| formula | symmetry | system | lab value | theory | remark | result |
|---|---|---|---|---|---|---|
| K₄Fe₃AlO₈ | Cc | - | - | r2SCAN+U | - | largest atomic moment 3.72 μB; magnetisation 0.00 T; lead of parallel spins over the best other order -150 meV per magnetic atom |
| K₂BaSnTe₄ | I4̄2m | - | - | r2SCAN+rVV10 | - | net moment 0.0 μB per atom |
| As₂Se₃ | R3̄m | - | As2Se3 (amorphous): bulk modulus 14.37 GPa (298 K, adiabatic) | r2SCAN+rVV10 | - | bulk modulus 40 GPa |
| Mn22GaB6 | Imm2 | (121) surface | - | r²SCAN | - | surface energy 2.0 J/m² |
| YCu₄In | F4̄3m | - | - | the RPA on formation and cohesion (on r2SCAN's orbitals) | from fcc In | formation energy by the RPA -0.33 eV per atom |
| Hf₂Co₃Al | P3̄m1 | - | - | r²SCAN | - | net moment 0.3 μB per atom |
| SrPd₂Ge₂ | I4/mmm | - | - | r²SCAN | - | density 7.44 g/cm³; cohesive energy 4.28 eV/atom; states at Fermi level 0.533 per eV per atom |
| B₃O₃N | Cm | - | - | r²SCAN | - | volume 11 Å³ per atom |